Calculated properties

| formula | case | method | remark | result |
|---|---|---|---|---|
| InGaZnO₄ (amorphous) | O atom (bonded to 1 In and 3 Zn; 2.77 Å from the defect) at an O vacancy holding two H (charge 0; as one H on metal and a hydroxyl; the missing O was bonded to 3 In; nearest metals In at 2.0 Å, In at 2.1 Å, In at 2.3 Å, Zn at 3.0 Å and Zn at 3.2 Å) | r2SCAN meta-GGA | such values missed their lab check; a learned potential made the glass; it may ionize in a larger cell; includes a lasting rearrangement of the glass | electric quadrupole coupling constant C_Q of the O-17 nucleus -1.38 MHz; electric field gradient asymmetry parameter 0.27 |
| reaction AlH₃(OH₂)(g) → AlH₃(g) + H₂O(g) | - | r2SCAN-D4//ωB97X-D3(BJ) | not checked against measurements | bond dissociation energy at 0 K 0.80 eV |
| hydroxylated wurtzite ZnO(0001) (5.6 bridging OH/nm²) | surface Zn atom (bonded to 5 O; 1.2 Å below the adsorbate-free surface's top heavy atom; one of 2 alike) beside the adsorbed product of the step OH* + EtSH → SEt* + H2O, adsorbate coverage of 0.92 per nm² | r2SCAN on r2SCAN+rVV10 geometries | the slab has an unscreened polarization field; the product may have lower forms | ground-state q_Bader(Zn) 1.33 e; final-state partial charge on Zn from Bader analysis, including the charge of the core hole 1.91 e |
| organosilicate glass (SiCOH) with CH2 as a quarter of its bridges (modelled as Si32C16O48H32) | reaction Si-C + HCl → Si-Cl + H-C of one molecule with one Si-C bond, at one 1.85 Å bond picked as typical, with the attacked Si bonded to 2 O and 2 C, and the leaving C to 2 H and 2 Si at angles of 110°, 110° and 111° to the bond, in the product | r2SCAN+rVV10 | the glass is a bond-switching model | Bader charge on Si at the site of attack 3.06 e; Bader charge on the leaving C atom -0.80 e; q_Bader(Cl of the molecule) -0.76 e; Bader charge of the transferred hydrogen 0.08 e |
| non-crystalline In-Ga oxide of metal composition In:Ga = 1:2 | Ga atom (neighbours O at 1.83, 1.91, 1.99, 2.02 and 2.11 Å; nearest metal Ga at 2.98 Å; 2.09 Å from the defect) at an O vacancy (charge +1; the missing O was bonded to 1 In and 3 Ga; nearest metals In at 2.0 Å, Ga at 2.1 Å, Ga at 2.2 Å, Ga at 2.4 Å and Ga at 3.1 Å) | HSE06 on r2SCAN geometries | not checked against measurements; a learned potential made the glass; this method's Ga and In couplings were 30 to 70% too small in two measured radicals; the isotropic part lacks core polarization; this form is never the stable one in HSE06 | Ga-69 isotropic HFCC 188 MHz; smallest-magnitude ⁶⁹Ga A-tensor principal value 180 MHz; principal ⁶⁹Ga hyperfine coupling constant of intermediate magnitude 180 MHz; principal ⁶⁹Ga HFCC (largest in magnitude) 203 MHz |
| surface reaction Al(CH₃)₃Cl* + Ti(CH₃)Cl₂* ⟶ Ti(CH₃)₂Cl₂* + Al(CH₃)₂Cl* on the Al-terminated Al₃Ti(110) slab | - | harmonic transition-state theory on rev-vdW-DF2 | this method missed its lab check on barriers; an adsorbate has partly split; the saddle is only one stage's, and another may be higher; DFT didn't follow the whole path | base-10 logarithm of the per-site reverse rate constant in s⁻¹ at 300 °C and unit coverages 6.2 |
| bare ruthenium(0001) | reaction HfCpCl3 → Hf(C5H5)Cl2* + Cl* (HfCpCl3 = trichloro(cyclopentadienyl)hafnium), supercell area 1.01 nm², p_gas = 10 Pa | transition-state theory on rev-vdW-DF2//r2SCAN+rVV10 | this method missed its lab check on sticking probabilities; the adsorbed molecule has a nearly broken bond | base-10 logarithm of the unimolecular rate constant from the adsorbed state in s⁻¹ at 250 °C 5.7 |
| SiCl₄ on bare C54-phase TiSi₂(001) | coverage 0.64 per nm², reacted: split into SiCl3 (on Si and Ti) and Cl (on Ti), 1 Si-Cl bond opened | r2SCAN+rVV10 | not checked against measurements; the thin slab distorts; the surface is metastable, as it has a lower form; other products may be lower | E_ads for reactive adsorption from the gas phase (negative if exothermic) -2.83 eV |